r²SCAN+rVV10 gives MoCl<sub>5</sub> on amorphous SiO<sub>2</sub> with 4.1 OH/nm² (coverage 0.69 per nm², intact) (remark: this method missed its lab check; one small patch, and a learned potential made the glass; the surface is metastable, as it has a lower form) an electronic adsorption energy ΔE<sub>ads</sub>, exothermic negative of -1.03 eV.